Computed values

At the PBE0-D3(BJ)//ωB97X-D3(BJ) level, gaseous CFCl3 (name: trichlorofluoromethane) (remark: not checked against measurements) shows an adiabatic ionization energy (the cation is in loosely held pieces) of 11.13 eV, an adiabatic electron affinity (the anion is much stretched) of 0.94 eV and an anion vertical detachment energy (the anion is much stretched) of 2.95 eV.